With r2SCAN+U, we obtain for monoclinic Mn2HfF8 (C2/m, No. 12) a net magnetic moment μ of 0.0 μB per atom.
Calculations on trigonal BaGeReO6 (P312, No. 149) with r²SCAN yield a net magnetic moment μ of 0.0 μB per atom.
Calculations on Tl2NpTe3 (C2/m) with r2SCAN+rVV10 yield a net magnetic moment μ of 0.0 μB per atom.
Calculations on monoclinic InPa2Se6 (C2/m, No. 12) with r2SCAN+rVV10 yield a net magnetic moment μ of 0.0 μB per atom.
With r²SCAN, we obtain for tetragonal Ni9InGa2 (P4/mmm, No. 123) a net magnetic moment μ of 0.2 μB per atom.
With r2SCAN+U, we obtain for monoclinic TlCrP2O7 (P21/c, No. 14) a net magnetic moment μ of 0.0 μB per atom.
With r²SCAN, we obtain for monoclinic Sc12C5O (C2/m, No. 12) a net magnetic moment μ of 0.1 μB per atom.
With r²SCAN, we obtain for tetragonal Y2MgFeC (P4/mmm, No. 123) a net magnetic moment μ of 0.0 μB per atom.
Calculations on Sr8CuW3O18 (P-1) with r2SCAN+U yield a net magnetic moment μ of 0.0 μB per atom.
Calculations on Ti2RhPd (P4/mmm) with r²SCAN yield a net magnetic moment μ of 0.0 μB per atom.
With r2SCAN+U, we obtain for rhombohedral CsBe2UCl8 (R-3, No. 148) a net magnetic moment μ of 0.2 μB per atom.
Calculations on orthorhombic SrMnPu2N4 (Cmcm, No. 63) with r²SCAN yield a net magnetic moment μ of 0.0 μB per atom.
Calculations on monoclinic K2Cd2PuTe4 (C2/m, No. 12) with r2SCAN+rVV10 yield a net magnetic moment μ of 0.0 μB per atom.
With r2SCAN+rVV10, we obtain for monoclinic RbBeTiTe3 (P21/m, No. 11) a net magnetic moment μ of 0.2 μB per atom.
Calculations on Ni3CrTe4 (P-43m) with r²SCAN yield a net magnetic moment μ of 0.0 μB per atom.
Calculations on monoclinic Sr2NiV11O22 (Pm, No. 6) with r2SCAN+U yield a net magnetic moment μ of 0.2 μB per atom.
Calculations on tetragonal Ba4UTi3O12 (I4/mmm, No. 139) with r2SCAN+U yield a net magnetic moment μ of 0.0 μB per atom.
With r2SCAN+U+rVV10, we obtain for orthorhombic CoOBr2 (Immm, No. 71) a net magnetic moment μ of 0.0 μB per atom.
Calculations on Sc6InSi2 (Immm) with r²SCAN yield a net magnetic moment μ of 0.2 μB per atom.
With r2SCAN+U, we obtain for monoclinic Pb2VO(PO4)2 (P21/c, No. 14) a net magnetic moment μ of 0.0 μB per atom.
Calculations on Pa5PuN6 (C2/m) with r²SCAN yield a net magnetic moment μ of 0.4 μB per atom.
Calculations on cubic K4SrNp3O12 (Im-3m, No. 229) with r²SCAN yield a net magnetic moment μ of 0.0 μB per atom.
Calculations on Na2Li3IrO6 (C2/m) with r²SCAN yield a net magnetic moment μ of 0.2 μB per atom.
Calculations on orthorhombic BaZnMnSe3 (Cmcm, No. 63) with r2SCAN+rVV10 yield a net magnetic moment μ of 0.0 μB per atom.